zinc-blende InSb (F-43m), As on In's site; r²SCAN+rVV10; unpaired-spin count for q = 0 0.0
CuAu-I Ga0.5Al0.5As, substitutional Ir impurity at the Al site (Ir(Al)), ordered alloy; r²SCAN (remark: the spin is unsure); unpaired-spin count for q = +2 0.0; unpaired-spin count for q = -2 2; μ_Ir in the PAW sphere at defect charge state q = -2 0.88 μB
bixbyite In2O3 (Ia-3), vanadium (V, which isn't a vacancy) on In's site, on the 24d site with 6 O neighbours at a mean 2.19 Å; r²SCAN; unpaired-spin count for q = +2 0.0; unpaired-spin count for q = +1 1
zinc-blende boron nitride, substitutional Hf impurity at the B site (Hf(B)); r²SCAN; unpaired-spin count for q = +1 0.0; unpaired-spin count for q = 0 1
2H-molybdenum ditelluride, substitutional Ru impurity at the Mo site (Ru(Mo)); r²SCAN+rVV10 (remark: the spin is unsure); unpaired-spin count for q = +2 0.0; unpaired-spin count for q = +1 1; unpaired-spin count for q = 0 0.0; μ_Ru in the PAW sphere at defect charge state q = +1 0.26 μB
alpha-germanium selenide (Pnma), substitutional Ta impurity at the Ge site (Ta(Ge)); r²SCAN+rVV10 (remark: the spin is unsure); unpaired-spin count for q = +3 0.0; unpaired-spin count for q = +1 2; unpaired-spin count for q = 0 3; unpaired-spin count for q = -1 2; unpaired-spin count for q = -2 1; μ_Ta in the PAW sphere at defect charge state q = +1 1.12 μB
rhombohedral YOF (R-3m), C on O's site; r²SCAN (remark: the spin is unsure); unpaired-spin count for q = -2 0.0; μ_C in the PAW sphere at defect charge state q = +2 0.70 μB; μ_C in the PAW sphere at defect charge state q = +1 0.35 μB; μ_C in the PAW sphere at defect charge state q = 0 0.78 μB; μ_C in the PAW sphere at defect charge state q = -1 0.37 μB
zinc-blende AlAs (F-43m), Zn on Al's site; r²SCAN; unpaired-spin count for q = 0 1; unpaired-spin count for q = -1 0.0
ferroelectric orthorhombic zirconia, substitutional H impurity at the O site (H(O)), at the 4a Wyckoff position with 3 Zr + 1 O neighbours, average distance 2.23 Å; r²SCAN; unpaired-spin count for q = +1 0.0; unpaired-spin count for q = 0 1; unpaired-spin count for q = -1 0.0
alpha-germanium telluride (R3m), Co at an interstitial site (Co(i)); r²SCAN+rVV10 (remark: a lower state may be missing); unpaired-spin count for q = +1 2; unpaired-spin count for q = -1 0.0; μ_Co in the PAW sphere at defect charge state q = +1 1.67 μB
zinc-blende AlP (F-43m), interstitial Ni; r²SCAN (remark: a lower state may be missing); unpaired-spin count for q = +2 2; unpaired-spin count for q = +1 1; unpaired-spin count for q = 0 0.0; μ_Ni in the PAW sphere at defect charge state q = +2 1.01 μB; μ_Ni in the PAW sphere at defect charge state q = +1 0.64 μB
HfO2 (hafnium oxide) (Pca2_1), Ti at an interstitial site (Ti(i)); r²SCAN (remark: the spin is unsure; a lower state may be missing); unpaired-spin count for q = +4 0.0; unpaired-spin count for q = +3 1; unpaired-spin count for q = +2 2; unpaired-spin count for q = +1 1; unpaired-spin count for q = 0 0.0; unpaired-spin count for q = -2 0.0
alpha-TeO2 (P41212), Na on Te's site; r²SCAN; unpaired-spin count for q = -2 1; unpaired-spin count for q = -3 0.0
sinoite (disilicon dinitride oxide), substitutional S impurity at the N site (S(N)); r²SCAN; unpaired-spin count for q = +1 0.0; unpaired-spin count for q = -1 0.0; unpaired-spin count for q = -2 1; unpaired-spin count for q = -3 0.0; μ_S in the PAW sphere at defect charge state q = -2 0.11 μB
α-quartz silica, P at an interstitial site (P(i)); r²SCAN (remark: the spin is unsure; a lower state may be missing); unpaired-spin count for q = +3 0.0; unpaired-spin count for q = +2 1; unpaired-spin count for q = +1 0.0; unpaired-spin count for q = 0 1; unpaired-spin count for q = -1 0.0; unpaired-spin count for q = -3 0.0
inverse spinel zinc orthostannate (P4_122), substitutional Pb impurity at the Zn site (Pb(Zn)), Wyckoff position 4c, coordinated by 4 O at an average distance of 1.99 Å; r²SCAN; unpaired-spin count for q = +2 0.0; unpaired-spin count for q = +1 1; unpaired-spin count for q = 0 0.0; μ_Pb in the PAW sphere at defect charge state q = +1 0.19 μB
β-gallium oxide, substitutional Ni impurity at the Ga site (Ni(Ga)), 4i site, CN = 6 (O), mean d = 2.00 Å; r²SCAN; unpaired-spin count for q = +1 0.0; unpaired-spin count for q = 0 1; unpaired-spin count for q = -1 2; μ_Ni in the PAW sphere at defect charge state q = 0 0.85 μB; μ_Ni in the PAW sphere at defect charge state q = -1 1.67 μB
ordered In0.125Al0.875N (Cm), substitutional Cd impurity at the Al site (Cd(Al)), ordered-alloy cell, site 2a, N coordination number 4, mean interatomic distance to these N atoms 1.91 Å; r²SCAN; unpaired-spin count for q = 0 1; unpaired-spin count for q = -1 0.0
zinc-blende ZnTe, substitutional In impurity at the Zn site (In(Zn)); r²SCAN+rVV10; unpaired-spin count for q = +1 0.0; unpaired-spin count for q = 0 1; unpaired-spin count for q = -1 0.0
tetragonal perovskite barium titanate, substitutional Zn impurity at the Ti site (Zn(Ti)); r²SCAN (remark: the perfect host is probably unstable at 0 K); unpaired-spin count for q = 0 0.0; unpaired-spin count for q = -1 1; unpaired-spin count for q = -2 0.0
2H-tungsten disulfide, Ag at an interstitial site (Ag(i)); r²SCAN+rVV10 (remark: the spin is unsure; a lower state may be missing); unpaired-spin count for q = +1 0.0; unpaired-spin count for q = 0 1; μ_Ag in the PAW sphere at defect charge state q = 0 0.07 μB
ordered Sc0.125Al0.875N (Cm), Si at an interstitial site (Si(i)), ordered alloy; r²SCAN (remark: the spin is unsure; a lower state may be missing); unpaired-spin count for q = +2 0.0; unpaired-spin count for q = 0 0.0; unpaired-spin count for q = -1 1; unpaired-spin count for q = -2 0.0
CaF2 (calcium fluoride) (Fm-3m), substitutional Sn impurity at the Ca site (Sn(Ca)); r²SCAN; unpaired-spin count for q = +2 0.0; unpaired-spin count for q = 0 0.0; unpaired-spin count for q = -2 0.0; unpaired-spin count for q = -3 1; unpaired-spin count for q = -4 0.0; μ_Sn in the PAW sphere at defect charge state q = -3 0.34 μB
HfZrO4 (P-1), Ge on Zr's site, an ordered alloy; r²SCAN; unpaired-spin count for q = +2 0.0; unpaired-spin count for q = +1 1; unpaired-spin count for q = 0 0.0; unpaired-spin count for q = -2 0.0
Dy2O3 (Ia-3), B on O's site; r²SCAN; unpaired-spin count for q = +5 0.0; unpaired-spin count for q = +4 1; unpaired-spin count for q = +3 0.0; unpaired-spin count for q = +2 1; unpaired-spin count for q = 0 1; unpaired-spin count for q = -1 0.0
2H-tungsten diselenide (P6_3/mmc), P at an interstitial site (P(i)); r²SCAN+rVV10 (remark: the spin is unsure; a lower state may be missing); unpaired-spin count for q = +1 0.0; unpaired-spin count for q = 0 1; unpaired-spin count for q = -1 0.0; μ_P in the PAW sphere at defect charge state q = 0 0.00 μB
periclase (magnesium oxide), substitutional Cu impurity at the Mg site (Cu(Mg)); r²SCAN (remark: the spin is unsure); unpaired-spin count for q = +2 1; unpaired-spin count for q = +1 2; unpaired-spin count for q = 0 1; unpaired-spin count for q = -1 0.0; μ_Cu in the PAW sphere at defect charge state q = +2 0.47 μB; μ_Cu in the PAW sphere at defect charge state q = +1 0.92 μB
ferroelectric LiNbO3 (R3c), Hf on Nb's site; r²SCAN; unpaired-spin count for q = +3 0.0; unpaired-spin count for q = 0 1; unpaired-spin count for q = -1 0.0
zinc-blende ZnSe (F-43m), substitutional Ge impurity at the Zn site (Ge(Zn)); r²SCAN; unpaired-spin count for q = +2 0.0; unpaired-spin count for q = +1 1; unpaired-spin count for q = 0 0.0; μ_Ge in the PAW sphere at defect charge state q = +1 0.17 μB
rutile magnesium fluoride, substitutional La impurity at the Mg site (La(Mg)); r²SCAN; unpaired-spin count for q = +1 0.0; unpaired-spin count for q = 0 1
4H-silicon carbide, Ni at an interstitial site (Ni(i)); r²SCAN (remark: a lower state may be missing); unpaired-spin count for q = +2 2; unpaired-spin count for q = +1 1; unpaired-spin count for q = 0 0.0; μ_Ni in the PAW sphere at defect charge state q = +2 1.13 μB; μ_Ni in the PAW sphere at defect charge state q = +1 0.43 μB
ZB indium arsenide, Ti at an interstitial site (Ti(i)); r²SCAN+rVV10 (remark: the spin is unsure; a lower state may be missing); unpaired-spin count for q = +3 1; unpaired-spin count for q = +2 2; μ_Ti in the PAW sphere at defect charge state q = +3 0.79 μB; μ_Ti in the PAW sphere at defect charge state q = +2 1.33 μB